Calculated properties

| Formula | Case | Functional | Remark | ¹¹⁵In Fermi contact hyperfine coupling [MHz] | A_min(¹¹⁵In) (hyperfine principal value of smallest magnitude) [MHz] | Intermediate-magnitude principal value of the ¹¹⁵In hyperfine tensor [MHz] | ¹¹⁵In hyperfine coupling tensor principal component (largest in magnitude) [MHz] |
|---|---|---|---|---|---|---|---|
| amorphous 1:2:1 indium-gallium-zinc oxide | In atom (neighbours O at 2.13, 2.14, 2.14, 2.15, 2.21 and 2.45 Å; nearest metal Zn at 3.02 Å; 3.59 Å from the defect) at an O vacancy (charge +1; the missing O was bonded to 3 Ga; nearest metals Ga at 1.8 Å, Ga at 1.9 Å, Ga at 2.2 Å, Zn at 2.8 Å and Ga at 3.5 Å) | HSE06 on r²SCAN geometries | not checked against measurements; a learned potential made the glass; this method's Ga and In couplings were 30 to 70% too small in two measured radicals; the isotropic part lacks core polarization; this form is never the stable one in HSE06 | 54.1 | 51.3 | 51.8 | 59.2 |
| amorphous InGaZnO4 (cooled at 270 K/ps) | In atom (neighbours O at 2.06, 2.07, 2.09 and 2.09 Å; nearest metal In at 3.40 Å; 3.56 Å from the defect) at an O vacancy holding one H (charge 0; as H on metal; the missing O was bonded to 2 In, 1 Ga and 1 Zn; nearest metals In at 2.1 Å, Zn at 2.2 Å, In at 2.3 Å, Ga at 3.2 Å and Ga at 3.4 Å) | LAK on r²SCAN geometries | not checked against measurements; a learned potential made the glass; it may ionize in a larger cell; the isotropic part lacks core polarization; this form is never the stable one in HSE06 | 74.0 | 72.0 | 74.0 | 75.0 |
| amorphous 5:1:6 indium-gallium-zinc oxide | In atom (neighbours O at 2.08, 2.12, 2.13, 2.15 and 2.17 Å; nearest metal Zn at 3.02 Å; 4.37 Å from the defect) at an O vacancy with one H 2.4 Å away (charge 0; as H on metal; the missing O was bonded to 2 In and 2 Zn; the metals nearest to the vacant site are In at 1.8 Å, In at 2.0 Å, In at 2.5 Å, Zn at 2.5 Å and Zn at 2.8 Å) | LAK on r²SCAN geometries | not checked against measurements; a learned potential made the glass; it may ionize in a larger cell; the isotropic part lacks core polarization; this form is never the stable one in HSE06 | 48.3 | 45.1 | 45.3 | 54.5 |
| amorphous 2:1:1 indium-gallium-zinc oxide | In atom (neighbours O at 2.02, 2.08, 2.20 and 2.24 Å; H at 2.28 Å; nearest metal In at 3.03 Å; 2.13 Å from the defect) at an O vacancy holding one H (charge 0; as H on metal; the missing O was bonded to 3 In and 1 Zn; nearest metals In at 2.0 Å, In at 2.1 Å, In at 2.4 Å, Zn at 2.5 Å and Zn at 3.5 Å) | r2SCAN | not checked against measurements; a learned potential made the glass; it may ionize in a larger cell; this method's Ga and In couplings were 30 to 70% too small in two measured radicals; the isotropic part lacks core polarization; this form is never the stable one in HSE06 | 967 | 929 | 937 | 1035 |